Simulation summary

We ran r²SCAN on a (100)-oriented E-phase Al18Cr2Mg3 surface (terminated by 4 Al, with Al beneath and, on the other side, terminated by 2 Al, with MgAl4 beneath) and found that its mean specific surface energy is 1.14 J m-2 and its directionally averaged mean tensile surface stress f is 2.1 N/m.

We ran r2SCAN+rVV10 with HSE06 band edges on a vacancy on the Cd sublattice (V_Cd) in Cd3HgCl8 (R-3m) and found that its (+/0) CTL above the VBM is 0.52 eV, its (+/0) CTL below the CBM is 3.26 eV, its (-/2-) CTL above the VBM is 1.90 eV and its (-/2-) CTL below the CBM is 1.88 eV.